Computed values

CaAlSiN3 (#9) by r2SCAN -> mass per unit volume 3.25 g cm⁻³, E_hull (compound itself excluded from the hull) -27 meV per atom, energy of cohesion 5.65 eV/atom; vs lab value: CaAlSiN3 (Cmc21): density 3.26 g/cm³ (Eu2+-activated phosphor)
Y(OH)2F (#11) by r2SCAN+rVV10 -> mass per unit volume 4.17 g cm⁻³, E_hull (compound itself excluded from the hull) -8 meV per atom, energy of cohesion 5.30 eV/atom